First-principles data

Si substituting for Co at the asymmetric 61.9° grain boundary (1 -5 5)/(-7 -1 1) (Σ17) in fluorite CoSi2, 1.98 antisite defects per nm², lowest-energy structure found by LAK + Landauer transport (remark: the same calculation in r2SCAN missed its lab check on pure metals' clean boundaries; a lower structure may exist; may not be converged) → RA 1.69 fΩ m², mean electron reflectivity seen from the (1 -5 5) grain 57.5 %, mean electron reflectivity seen from the (-7 -1 1) grain 56.9 %, specific Landauer conductance (per unit area) 0.3378 ×10¹⁵ S/m²
a-HfO2 (6.7 OH/nm²), reaction O-H* + Hf(MeCp)2Me2 → O-Hf(MeCp)Me2* + MeCpH (Hf(MeCp)2Me2 = dimethylbis(methylcyclopentadienyl)hafnium) at a full inhibitor layer of bis(dimethylamino)dimethylsilane (bound by SiMe2(NMe2)2 + H* → SiC4H12N* + C2H7N; 1.7 per nm²), 1.19 nm² supercell, gas pressure 10 Pa by transition-state theory on rev-vdW-DF2//r2SCAN+rVV10 (remark: not checked against measurements; a higher saddle may lie on the way; a surface atom is drawn up, over an unknown barrier; an unconfirmed saddle; crowded by its periodic images; one patch of a glass that a learned potential made; with estimated vibrations) → common logarithm of the net per-site reaction rate in s⁻¹ at 150 °C, competition from other reactions ignored -34.3, common logarithm of the net per-site reaction rate in s⁻¹ at 250 °C, competition from other reactions ignored -28.2, common logarithm of the net per-site reaction rate in s⁻¹ at 350 °C, competition from other reactions ignored -24.1
single Cu adatom on one pseudomorphic layer of Pt grown on W(110) by transition-state theory on RPBE with r2SCAN+rVV10's prefactor (remark: not checked against measurements; the added element's arrangement is assumed) → hop frequency per pathway in the easiest direction at 25 °C 2.7e+08 s⁻¹, hop frequency per pathway in the easiest direction at 100 °C 1.5e+09 s⁻¹, hop frequency per pathway in the easiest direction at 250 °C 1.1e+10 s⁻¹, hop frequency per pathway in the easiest direction at 400 °C 3.2e+10 s⁻¹
transition state for diffusion of C into the Si-terminated tetragonal WSi2(112) surface, θ_C = 1.2 atoms/nm², between the lowest energy minima in the depth ranges 0–2.15 Å and 2.15–4.3 Å by rev-vdW-DF2 (remark: the saddle leads to a state with a displaced host atom) → maximum host-atom displacement 0.83 Å, elastic strain energy stored in the host lattice 1.99 eV
alpha-quartz silicon dioxide [No. 154], substitutional Zn on the Si site (ZnSi), lowest formation energy configuration for each q by HSEsol (remark: the supercell may bias an open shell's anisotropy; not checked against measurements) → P_min (q = -1, EF at VBM), lowest principal value of the elastic dipole tensor Pij (P > 0 for expansion) 0.3 eV, median eigenvalue of Pij for q = -1 and EF = Ev (positive = lattice expansion) 0.4 eV, maximum eigenvalue of the elastic dipole tensor Pij for q = -1 and EF = E_VBM (positive = expansive) 5.7 eV
Lu-doped monoclinic ZrO2 (P21/c) with Lu on 6.25% of cation sites and charge-compensating vacancies on 1.56% of O sites, cell and ions relaxed to zero stress, single Zr30Lu2O63 SQS cell by HSE06 on r2SCAN+rVV10 geometries (remark: not checked against measurements) → relative energy with respect to the ferroelectric Pca2_1 phase -56.8 meV per formula unit
the gas-phase dissociative ionization e⁻ + SiMe2(SMe) → SiMe(SMe) + CH3⁺ + 2 e⁻ by PBE0-D3(BJ)//ωB97X-D3(BJ) (remark: not checked against measurements) → thermodynamic threshold energy at 0 K 12.26 eV
thermal ALD of Rh on Rh(111) from Rh(cod)Cp, then O3, doses: 10 Pa for 2 s then 100 Pa for 10 s, with 5 s purges, cod: 1,5-cyclooctadiene by a mean-field microkinetic model on rev-vdW-DF2 (worse than guessing on published processes) (remark: this model missed its lab check; the model has no sink for the precursor's carbon, so any that stays limits growth; rests on which adsorbates are assumed to crowd each other; the precursor may go on decomposing, so the real window may end far lower; the film may be impure) → lower limit of the ALD temperature window (scanned from 50 to 400 °C) 250 °C